DFT results

compound, space group, system, theory, result
InGa₆N₇, "R3m, #160", uniaxial [11̄00] strain of -1%, DFT (r2SCAN), cell volume per atom 11.9 Å^3/atom
LaHfSbO₆, "P312, #149", +0.5% biaxial strain parallel to (112̄0), PBEsol0, theoretical bandgap 5.80 eV
Pb₃SnHg₂Te₆, "Cmmm, #65", -, BLYP, theoretical bandgap 0.00 eV
B₅N₃As₂, "Cm, #8", +1% biaxial strain parallel to (001), DFT (r2SCAN), "strain energy 2.550 meV atom⁻¹; average in-plane normal stress (+ tensile, − compressive) 4.957 GPa"